* Cu (space group Fm-3m), in shear on (110) along [001], other stresses relaxed: r²SCAN length of the most stretched Cu–Cu bond at 17.5% shear strain 2.721 Å